DFT results

According to r²SCAN, a dilute Na impurity in Ta$_{4}$C$_{2}$N (space group #166) has a heat of solution of Na of 0.07 eV, a heat of solution of Na at saturation of 0.07 eV and a change of volume by one atom of Na of -0.3 Å³.